- Mo(N(CH3)2)2* → Mo(N(CH3)2)* + N(CH3)2* on the Mo(111) surface: optB88-vdW//rev-vdW-DF2 (remark: this method puts whole depositions too far uphill) ΔE_rxn (species adsorbed separately) 0.11 eV
- Si(111) terminated with one H per outermost Si atom, etch step (*Si)GeHF2 → *SiF + GeHF(g) (GeHF leaving), 1.15 nm² cell: r2SCAN+rVV10 (remark: this method missed its lab check on desorption) reaction energy to the separated products 1.26 eV
- Cu (111), bare, reaction BuNH2 → C4H10N* + H* (by C-H scission; BuNH2 = butylamine), 0.88 nm² cell: r2SCAN+rVV10 (remark: not checked against measurements; the product is barely a minimum) ΔE_r for forming the adsorbed products from the non-interacting reactants 0.07 eV
- dissociation of adsorbed BH2 into adsorbed BH and H on Rh(211): optB88-vdW//rev-vdW-DF2 (remark: not checked against measurements) ΔE_rxn (species adsorbed separately) -0.31 eV
- cyclo[C(C(C)(CH))CCC(CH3)(O)CHCH]* → cyclo[C(C(C)2)CCC(CH3)(O)CHCH]* + H* on Ru(10-11): RPBE//rev-vdW-DF2 (remark: not checked against measurements) ΔE_rxn (species adsorbed separately) 0.22 eV
- reaction W(Cp)* + O* → W* + cyclo[CH(O)CHCHCHCH]* on W(110): RPBE//rev-vdW-DF2 (remark: this method puts whole depositions too far uphill) ΔE_rxn (species adsorbed separately) 2.09 eV
- organosilicate glass (SiCOH) with one methyl group to each Si (modelled as Si22C22O33H66), reaction Si-CH3 + HF → Si-F + CH4 of one molecule with one Si-CH3 bond, lowest found in a search over such bonds: r2SCAN on r2SCAN+rVV10 geometries (remark: the same calculation in r2SCAN+rVV10 missed its lab check on reaction energies; the glass is a bond-switching model) reaction energy (relative to the gas-phase molecule and pristine glass, by-product in the gas phase, negative if exothermic) -1.86 eV
- amorphous Al2O3 with 7.2 OH per 100 Å² of surface, reaction [C6H6N]* + MoO2Br2 → Br* + [C6H6N]MoO2Br at a full inhibitor layer of aniline (bound by aniline + OH* → C6H6N* + H2O; 4.5 per nm²), 1.11 nm² cell: r2SCAN+rVV10 (remark: not checked against measurements; one patch of a glass that a learned potential made; the slab has a lower form) net reaction energy with reactants and products at infinite separation 0.43 eV